Calculations on Zr<sub>4</sub>Co<sub>3</sub>Ru (space group Pmmm) with r²SCAN yield a magnetic moment on the ruthenium atom of 0.14 μB.
With r2SCAN+U+rVV10, we obtain for Mn3Br7Cl (space group P3m1) a magnetic moment on the manganese atom of 4.25 μB and a magnetic moment on the chlorine atom of 0.10 μB.
With r²SCAN, we obtain for Rb4NaPu3O8 (rubidium sodium plutonium oxide) (space group R-3m, No. 166) a magnetic moment on the plutonium atom of 3.88 μB.
Calculations on Fe4Ni7Cu (space group P-1) with r²SCAN yield a magnetic moment on the copper atom of 0.06 μB.
With r²SCAN, we obtain for Hf3RuAl3Ge2 (space group P-62m) a magnetic moment on the hafnium atom of 0.05 μB.
With r2SCAN+U+rVV10, we obtain for Cs<sub>4</sub>VCl<sub>6</sub> (space group P4/mnc) a magnetic moment on the vanadium atom of 2.51 μB.
With r²SCAN, we obtain for Mn<sub>2</sub>Co<sub>2</sub>Ni<sub>2</sub>InGa (space group P-4m2) a magnetic moment on the cobalt atom of 1.36 μB, a magnetic moment on the nickel atom of 0.52 μB, a magnetic moment on the indium atom of -0.06 μB and a magnetic moment on the gallium atom of -0.07 μB.
Calculations on Rb<sub>3</sub>Na<sub>2</sub>ZnF<sub>9</sub> (space group P-3m1) with r²SCAN yield a magnetic moment on the zinc atom of 0.33 μB.
Calculations on Mn<sub>2</sub>FeTi<sub>3</sub>(PO<sub>4</sub>)<sub>6</sub> (space group R3) with r2SCAN+U yield a magnetic moment on the iron atom of 3.48 μB.
Calculations on BaBe<sub>2</sub>MnCl<sub>8</sub> (space group R-3) with r2SCAN+U yield a magnetic moment on the manganese atom of 4.52 μB.
With r2SCAN+U+rVV10, we obtain for Cs<sub>2</sub>Tl<sub>2</sub>MnCl<sub>6</sub> (space group C2/m) a magnetic moment on the manganese atom of 4.52 μB.
With r²SCAN, we obtain for Li<sub>3</sub>CuU<sub>2</sub>S<sub>6</sub> (space group P-1) a magnetic moment on the copper atom of -0.03 μB.
With r²SCAN, we obtain for Ti<sub>2</sub>VIr<sub>3</sub> (space group Pmmm) a magnetic moment on the titanium atom of -0.09 μB and a magnetic moment on the vanadium atom of 0.88 μB.
With r²SCAN, we obtain for Zr<sub>3</sub>MnB<sub>7</sub> (space group Cmcm) a magnetic moment on the manganese atom of 1.81 μB.
With r²SCAN, we obtain for Hf<sub>4</sub>NiCuAs<sub>2</sub> (space group Pm) a magnetic moment on the nickel atom of 0.11 μB.
Calculations on PbMnCl<sub>6</sub> (space group C2/c) with r2SCAN+U+rVV10 yield a magnetic moment on the manganese atom of 3.14 μB.
Calculations on CuMg<sub>2</sub>Ta<sub>2</sub>O<sub>8</sub> (space group C2/c) with r2SCAN+U yield a magnetic moment on the copper atom of 0.76 μB.
With r2SCAN+U+rVV10, we obtain for CsV<sub>2</sub>Cl<sub>8</sub> (space group C2/m) a magnetic moment on the vanadium atom of 1.32 μB.
With r²SCAN, we obtain for Y<sub>3</sub>Mn<sub>2</sub>Fe<sub>7</sub> (space group R-3m) a magnetic moment on the manganese atom of 3.50 μB.
With r²SCAN, we obtain for SrMgIrO6 (space group P312) a magnetic moment on the iridium atom of 0.40 μB and a magnetic moment on the oxygen atom of 0.05 μB.
With r2SCAN+U, we obtain for CdCrO<sub>3</sub> (space group P-1) a magnetic moment on the chromium atom of 1.72 μB.
Calculations on Fr2AgNiF6 (space group I4/mmm) with r2SCAN+U yield a magnetic moment on the silver atom of -0.48 μB and a magnetic moment on the nickel atom of 1.63 μB.
Calculations on MnInF<sub>6</sub> (space group P-1) with r2SCAN+U yield a magnetic moment on the manganese atom of 3.32 μB.
Calculations on TiPO<sub>4</sub> (titanium(III) phosphate) (space group Pnma) with r2SCAN+U yield a magnetic moment on the titanium atom of 0.70 μB.
Calculations on Cu<sub>3</sub>OF<sub>5</sub> (space group P2<sub>1</sub>) with r²SCAN yield a magnetic moment on the oxygen atom of 0.32 μB.
Calculations on WPd6Al (space group P4/mmm) with r²SCAN yield a magnetic moment on the tungsten atom of 0.43 μB.
Calculations on Cu<sub>2</sub>MnTeO<sub>6</sub> (space group R3) with r2SCAN+U yield a magnetic moment on the manganese atom of 4.15 μB.
Calculations on Ni6IrPd (space group P4/mmm) with r²SCAN yield a magnetic moment on the iridium atom of 0.85 μB and a magnetic moment on the palladium atom of 0.24 μB.
With r2SCAN+rVV10, we obtain for KEu<sub>2</sub>Br<sub>6</sub> (space group P-31m) a magnetic moment on the europium atom of 6.49 μB and a magnetic moment on the bromine atom of -0.03 μB.
With r²SCAN, we obtain for ordered W<sub>0.25</sub>Mo<sub>0.75</sub>Cr (space group Pmmm) a magnetic moment on the tungsten atom of -0.28 μB.
With r2SCAN+U, we obtain for KAg<sub>2</sub>PuCl<sub>6</sub> (space group R-3) a magnetic moment on the plutonium atom of 4.73 μB.
With r²SCAN, we obtain for Y4RuBi (space group C2/c) a magnetic moment on the ruthenium atom of -0.08 μB.